Simulation summary

When the Al(Sn) defect in TaSn₂ (space group I4/mcm) (1 in every 16 substituted) is calculated with HSE06 hybrid DFT, the DOS near EF (about ±0.4 eV) is 0.392 states/eV per atom. When a (1 0 0) slab of HfMoGe (space group Pnma) (7.0 Å thick film) is calculated with HSE12s (remark: doubtful: it includes the strain energy of another functional's geometry), the specific surface energy is 3.00 J m⁻². When the Cu(Mn) defect in Na₂MnTiS₄ (space group P2/m) (1 in every 4 substituted) is calculated with DFT-LDA (remark: doubtful: it includes the strain energy of another functional's geometry), the substitution energy is 1.14 eV. When a (0 1 0) slab of PtAg (space group Pmmn) (4.7 Å thick film) is calculated with DFT-LDA, the vacuum work function is 5.68 eV. We ran DFT (PBEsol) on a neutral Ba vacancy (4-fold site) in Ba8Pt5 (space group Amm2) (26-atom cell) and found that its DOS near EF (about ±0.4 eV) is 0.597 states/eV per atom. We ran HSE06 hybrid DFT on a (112̄0) slab of CdZn₃S₄ (space group R3m) (9.6 Å thick film) and found that its specific surface energy is 0.38 J m⁻². We ran DFT (PBEsol) on CrCo₃ (space group P6₃/mmc) (remark: doubtful) and found that its volume is 10.2 A^3/atom. When an isolated sheet of TiSe₂ (space group P6₃/mmc) (thickness 1 layer) is calculated with r2SCAN+D3(BJ), the ΔHf is -1.21 eV/atom. We ran DFT (PBEsol) on Fe₃Co₂ (space group P4/mmm) and found that its calculated Eg is 0.00 eV. We ran DFT-LDA on a slab cut parallel to the (001) plane of Ca₂PtAs₂ (thickness ≈ 10 Å, indices referred to the ordered cell, Sb substituted for the outermost As) and found that its DOS near EF (about ±0.2 eV) is 0.517 states/eV per atom. When a (112̄0) slab of ScCuOS (space group R3̄m) (3.6 Å thick film) is calculated with DFT (PBEsol), the calculated minimum direct energy gap is 1.292 eV. We ran r2SCAN+SOC on the (11-20) surface of Sc2AuGa3 (space group P3m1) (4.3 Å film) and found that its vacuum work function is 4.35 eV. We ran TPSS on the V(Rh)[0] defect in Rh₂NiGa₃ (space group P4/mmm) (supercell size: 24 atoms, reference: pure elements) (remark: doubtful: it includes the strain energy of another functional's geometry) and found that its E_form is 1.52 eV. We ran HLE17 on the V(Cs)[0] defect in CsAsH₂ (space group Cm) (48-atom supercell) and found that its total magnetic moment per cell is 1 μB and its largest local magnetic moment (spin contribution) is 0.069 μB. When a (1 0 0) slab of Ir₂Ni (space group Immm) (12.1 Å thick film) is calculated with r2SCAN meta-GGA, the vacuum work function is 4.95 eV. We ran DFT (PBEsol) on the (11-20) surface of Zr4C2TeSe (space group P-6m2) (8.7 Å film) and found that its DOS near EF (about ±0.2 eV) is 0.538 states/eV per atom. When a slab cut parallel to the (111) plane of Ir₃Rh (approximately 9 Å thick, with Fe on the outermost Rh sites) is calculated with HISS (remark: doubtful), the vacuum work function is 5.43 eV. When the S(V) defect (site 2 of 3) in Ba₅V₅O₁₄ (space group P3̄m1) (1 in every 5 substituted) is calculated with r2SCAN meta-GGA (remark: doubtful), the substitution energy is 6.09 eV. We ran r2SCAN+D4 on a (112̄0) slab of Ba₂AuCu (space group R3m) (9.1 Å thick film) and found that its vacuum work function is 2.51 eV. When KTlCdSiS₄ (space group I222) is calculated with r2SCAN meta-GGA, the hole eff. mass (directional harmonic avg.) is 1.409 m₀. We ran HSE06 hybrid DFT on Mg₃La₃Cu₃As₅P (space group P31m) and found that its calculated Eg is 1.02 eV. When the Al(Sn) defect in In₂SnBi₂ (space group C2/m) (25% Al-doped) is calculated with DFT (PBEsol), the cell length a is 9.054 Å, the cell parameter along the b axis is 5.769 Å, the lattice parameter c is 11.38 Å, the mean distance between the dopant and its 11 nearest neighbours is 3.345 Å and the relative change in volume per atom is -0.762 %. We ran r2SCAN meta-GGA on Mo₂PtPd₆ (space group C2/m) and found that its cell length a is 11.73 Å, its cell parameter along the b axis is 3.936 Å, its lattice parameter c is 6.169 Å, its crystallographic density Dx is 12.61 g/cm3, its average nearest-neighbour interatomic distance is 2.696 Å and its conventional unit cell angle β is 108.6 degrees. We ran optPBE-vdW on a slab cut parallel to the (112̄0) plane of KIrF₆ (ca. 8 Å thick, in the ordered crystal's own setting) and found that its vacuum work function is 7.34 eV. When the Cd(Cu) defect in Ni₃CuO (space group Pm3̄m) (1 in every 8 substituted) is calculated with WC, the DOS near EF (about ±0.4 eV) is 1.100 states/eV per atom. When an isolated sheet of MoSeTe is calculated with HSE06 hybrid DFT, the electron affinity (EA) is 3.72 eV. We ran DFT (PBEsol) on a (1 0 0) slab of UCoP₂ (space group P4/nmm) (5.5 Å thick film) and found that its DOS near EF (about ±0.2 eV) is 1.675 states/eV per atom, its spin polarization ratio near the Fermi energy is 58.34 % and its largest local magnetic moment (spin contribution) is 1.831 μB. When Sc3P2 (space group Pnma) is calculated with r2SCAN meta-GGA, the cell length a is 6.944 Å, the cell parameter along the b axis is 3.773 Å and the lattice parameter c is 14.43 Å. When a (0 0 1) slab of WRu₂ (space group I4₁/amd) (11.7 Å thick film) is calculated with r2SCAN+rVV10 (remark: doubtful: it includes the strain energy of another functional's geometry), the specific surface energy is 3.81 J m⁻². When Rb₅CoTeO₂ (space group P4/mmm) is calculated with TM, the largest local magnetic moment (spin contribution) is 1.751 μB. We ran SevenNet-l3i5 (machine-learned potential) on KAgZrF₆ (space group P312) and found that its isotropic shear modulus μ (Hill approximation) is 7.73 GPa, its modulus of elasticity (Hill average) is 20.65 GPa, its elastic modulus C11 is 40.64 GPa, its elastic modulus C12 is 26.32 GPa, its elastic modulus C13 is 14.70 GPa and its elastic modulus C33 is 19.04 GPa. We ran HSE06 hybrid DFT on Sb substituting for Hg (site 1 of 3) in Hg3S2Se (space group Cc) (1 in 18) and found that its calculated largest Eg near the Fermi energy is 0.594 eV and its calculated electronic gap between occupied and empty levels is 0.000 eV.